Simulation summary

With PBEsol+SOC, we obtain for CsKNa2Te2 (space group P4mm) (remark: doubtful: it includes the strain energy of another functional's geometry) a heat of formation of -0.98 eV per atom. With vdW-DF, we obtain for NaTaF6 (space group P42/mcm) (remark: doubtful: it includes the strain energy of another functional's geometry) a heat of formation of -3.49 eV per atom.